First-principles data

[PET-OMat-S (machine-learned potential)] CaHfCu₄Al₂ [No. 187], W_Hf, substitution level 1/4: energy of substitution = 2.12 eV
[GGA-PBEsol] dizirconium carbide [No. 12], F_C, substitution level 1/12: energy of substitution = -1.24 eV
[optPBE-vdW] Ag₂CuSbS₄ [No. 121], I_S, substitution level 1/16 (remark: doubtful: it includes the strain energy of another functional's geometry): energy of substitution = -0.08 eV
[GGA-PBEsol] Al2AsSb [R-3m], Te substituting for Sb, 1 in 13 (remark: doubtful): energy of substitution = -0.51 eV
[HSE06 hybrid DFT] Ba₃ScNb₂O₉ [No. 164], La_Ba (site 2 of 2), substitution level 1/6: energy of substitution = 0.34 eV
[GGA-PBEsol] Na₂CaSnBr₆ [No. 146], Mg_Na (site 2 of 2), substitution level 1/6: energy of substitution = 1.51 eV
[r2SCAN meta-GGA] YCu4Ga6 [P-6m2], Ge substituting for Ga (12-fold site), 1 in 18: energy of substitution = 0.60 eV
[r2SCAN meta-GGA] TaPt₉Ga₂ [No. 123], Si_Ga, substitution level 1/8: energy of substitution = 0.47 eV
[SOGGA11] ZrAuCu [No. 187], Li_Cu, substitution level 1/12 (remark: doubtful: it includes the strain energy of another functional's geometry): energy of substitution = -0.27 eV
[r2SCAN meta-GGA] Dion–Jacobson phase CsSr₂Nb₃O₁₀, Mo_Nb (6-fold site), substitution level 1/6: energy of substitution = 2.79 eV
[DFT-LDA] Rh7Pt5 [C2/m], Au substituting for Rh (next to 5 Pt and 7 Rh), 1 in 21 (remark: doubtful: it includes the strain energy of another functional's geometry): energy of substitution = 0.70 eV
[DFT-LDA] cubic zinc monosulfide, Ge_Zn, substitution level 1/16 (remark: doubtful: it includes the strain energy of another functional's geometry): energy of substitution = 2.34 eV